DFT results

| formula | symmetry | system | functional | remark | result |
|---|---|---|---|---|---|
| Ba2Si3 | Imm2, No. 44 | - | MACE-MPA-0 (machine-learned potential) | - | bulk modulus 37 GPa |
| Co2WMoO8 | P2, No. 3 | - | r2SCAN+rVV10 | - | magnetic moment 0.50 μB/atom |
| lead selenide (PbSe) | - | 2D sheet | DFT-PBEsol | - | calculated smallest direct gap 1.145 eV |
| SnFeH2 | Cmmm, No. 65 | on the lattice of TiFeH2 | DFT-PBEsol | doubtful | mean distance to the nearest neighbour 1.798 Å; mean distance from the Sn site to its 7 nearest neighbours 2.038 Å |
| MnFe2Co | Pmmm, No. 47 | -2.25% uniaxial strain along [100] | DFT-PBE | - | volume 11.3 Å³/atom |
| Ba3ZrTi2O9 | Pmm2, No. 25 | +1.12% shear strain between [100] and [010] | DFT (r2SCAN) | doubtful: the cell may not be fully relaxed | calculated smallest direct gap 2.958 eV |
| MgZnO2 | R-3m, No. 166 | - | DFT-PBEsol | - | transverse speed of sound in a polycrystal 4.030 km/s; elastic Debye temperature 630.8 K |
| antimony selenide (Sb2Se3) | - | 2D sheet | DFT (LDA) | - | electron affinity 4.63 eV |
| Nb5Al2C3 | R-3m, No. 166 | +1.5% biaxial strain in the (0001) plane | DFT-PBEsol | - | lattice constant a 3.139 Å; lattice constant c 48.79 Å; density 6.633 g/cm³; mean distance to the nearest neighbour 2.316 Å; shortest distance from C to its first shell of neighbours 2.170 Å; longest distance from C to its first shell of neighbours 2.235 Å |
| ScYAl2N4 | P4/mmm, No. 123 | on the lattice of ScInAl2N4 | HSEsol | - | calculated smallest direct gap 1.393 eV |
| ScGaAs2 | P3m1 | - | PW91 | - | hole mass (harmonic mean over directions) 0.175 m_e |
| gamma′-Fe4C | Pm-3m | +3% uniaxial strain along [111] | RPBE | - | magnetic moment 1.65 μB/atom |
| antimony (Sb) | R-3m, No. 166 | started as P21/m | PET-OMAD-S (machine-learned potential) | doubtful: it includes the strain energy of another functional's geometry | energy relative to the R-3m structure 21.59 meV/atom |
| SiGe | Pmma, No. 51 | - | GFN1-xTB (tight binding) | - | shear modulus (Hill average) 38.57 GPa; Young's modulus (Hill average) 99.20 GPa; energy relative to the Cm structure -2.57 meV/atom |
| VW2NbS8 | Pmm2, No. 25 | +2% uniaxial strain along [100] | PBE+D3(BJ) | - | lattice constant a 3.252 Å; lattice constant b 11.91 Å; lattice constant c 5.490 Å; density 5.997 g/cm³; mean distance to the nearest neighbour 2.391 Å; shortest distance from V to its first shell of neighbours 2.360 Å |
| tin monosulfide (SnS) | F-43m, No. 216 | - | DFT (LDA) | - | energy relative to the Cmcm structure 402.1 meV/atom |
| YLuAlN3 | Imm2, No. 44 | at 4 GPa | DFT-PBEsol | - | hole mass (harmonic mean over directions) 0.403 m_e |
| HfZrO4 | P21/m | - | DFT-PBE | doubtful | hole mass (harmonic mean over directions) 1.633 m_e |
| AuCu3Sn4 | C2, No. 5 | +1% biaxial strain in the (001) plane | DFT (LDA) | - | volume 19.0 Å³/atom |
| AgSn3 | Pm-3m, No. 221 | +3% shear strain between [001] and [110] | DFT-PBE | doubtful | density of states within about 0.2 eV of the Fermi level 0.391 states/eV per atom; energy relative to the unstrained cell 1.023 meV/atom |
| Cu2AuSb | F-43m | - | MACE-MPA-0 (machine-learned potential) | - | volume 17.1 Å³/atom |
| A15 Ta3Au | - | - | optB86b-vdW | - | density of states within about 0.2 eV of the Fermi level 1.474 states/eV per atom |
| BaCaFeNbO6 | F-43m | on the lattice of SrCaFeNbO6 | LAK | - | magnetic moment 0.50 μB/atom |
| MoNb5N6 | Cmmm, No. 65 | - | BLYP | - | calculated band gap 0.00 eV |